Simulation summary

## C14H8Ag2N8 (P-1)
r2SCAN + spin-orbit coupling results
energy separation of the spin-split valence bands: 0.00 meV
valence-band spin-splitting coefficient α: 0.00 eV Å
spin-orbit-induced spin splitting in the conduction band: 0.00 meV
CB spin-splitting coefficient α: 0.00 eV Å